Computed values

Q: What does r²SCAN+SOC give for Ag substituting for Al in Ti₂AlN (P6₃/mmc) (x_Ag = 25%)?
A: The electronic density of states near the Fermi level (within about 0.4 eV) is 0.444 states/eV per atom.

Task: estimate the SG4 result for Cl substituting for Se in Sc₄As₃Se (Pm3̄m) (1-in-4 replacement).
Answer: electronic density of states near the Fermi level (within about 0.4 eV) 0.272 states/eV per atom

Task: estimate the HSE06 result for Nb₅S₂ (P1̄).
Answer: electronic density of states near the Fermi level (within about 0.4 eV) 0.540 states/eV per atom

Q: What does r²SCAN+SOC give for N substituting for C in HfTa2AlC2 (P63/mmc) (1 in 16)?
A: The electronic density of states near the Fermi level (within about 0.4 eV) is 0.262 states/eV per atom.